Computed values

With HSE06, we obtain for Rb3Li2CuSb2 (R-3m, #166) a computed energy gap of 1.7 eV.
With r2SCAN, we obtain for Mg21Ta10N30 (P1, #1) a computed energy gap of 0.5 eV.
With DD-RSH-CAM with spin-orbit coupling, we obtain for BaMg2N2 (P-3m1, #164) a computed energy gap of 2.3 eV.
With r2SCAN, we obtain for Ta3W (Immm) a computed energy gap of 0.0 eV.
Calculations on CaCo2O4 (P2/m, #10) with r²SCAN+rVV10 yield a computed energy gap of 1.6 eV.
With r²SCAN+rVV10, we obtain for NiNbF8 (P2/c) a computed energy gap of 0.6 eV.
With HSE06, we obtain for Cu2MgGeSe4 (I-42m, #121) a computed energy gap of 1.2 eV.
Calculations on PbB2O4 (R3c) with HSE06 yield a computed energy gap of 5.0 eV.